DFT results

TiSnS₃ (titanium tin sulfide) (Pnma, No. 62) by HSE06 with spin–orbit coupling → Seebeck coefficient S (undoped, DOS scattering, 600 K) 580 μV/K, Seebeck coefficient S (undoped, DOS scattering, 900 K) 391 μV/K
V(BF₄)₂ (C2/m, No. 12) by r²SCAN+U+rVV10 → constant-volume specific heat capacity at 298 K 0.829 J/(g K)
wurtzite GeSi (P63mc), electrons by r²SCAN with spin–orbit coupling (remark: The undoped crystal's own electrons and holes change the coefficient by 10 μV/K or more up to 10¹⁸ per cm³ at 600 K and up to 10¹⁹ at 900 K, and the second set's often at heavier doping and lower temperature too. Those values hang on the gap, and on giving electrons and holes the same relaxation time. r2SCAN usually makes a gap too narrow. HSE06 gives these bands a gap of 0.91 eV) → absolute Seebeck coefficient S(T = 300 K) at doping level N = 1e+18 cm⁻³ -602 μV/K, absolute Seebeck coefficient S(T = 300 K) at doping level N = 1e+19 cm⁻³ -405 μV/K, absolute Seebeck coefficient S(T = 300 K) at doping level N = 1e+20 cm⁻³ -217 μV/K, absolute Seebeck coefficient S(T = 300 K) at doping level N = 1e+21 cm⁻³ -68 μV/K
BaMnGaF₇ (barium manganese gallium fluoride) (C2/c, No. 15) by r²SCAN+U → NN Ga–F separation 1.87 Å, NN Mn–F separation 2.08 Å, NN Ba–F separation 2.69 Å
YPSe₂S₂ (P1̄, No. 2), at T = 300 K by r²SCAN+rVV10 → frequency below which phonons contribute 50% of κL in 100 nm grains 39 cm-1, frequency below which phonons contribute 90% of κL in 100 nm grains 116 cm-1
BaBPO₅ (barium borophosphate) (P3₂21, No. 154) by r2SCAN → peak electromechanical coupling k² of the shear thickness mode 0.8 %, maximum e31,f of a clamped film 0.26 C m⁻², max. energy harvesting FoM 1.0 GPa
GeSi₃ (P4̄m2, No. 115) by r2SCAN → Froehlich coupling parameter of the electron polaron 0.000, electron polaron stabilization energy 0.013 meV, electron effective mass including polaronic renormalisation 0.31 m_0, Fröhlich electron-phonon coupling parameter for holes 0.000, hole polaron binding energy 0.012 meV, polaron-renormalized hole effective mass 0.26 m_0
alpha-germanium monotelluride by r²SCAN+rVV10 → mean linear thermal expansivity at 100 K 12.9 ppm/K, mean linear thermal expansivity at 200 K 13.9 ppm/K, mean linear thermal expansivity at 300 K 14.1 ppm/K, mean linear thermal expansivity at 400 K 14.2 ppm/K, mean linear thermal expansivity at 500 K 14.2 ppm/K, mean linear thermal expansivity at 700 K 14.3 ppm/K [experiment: linear thermal expansion coefficient 23 10⁻⁶/K (298 K)]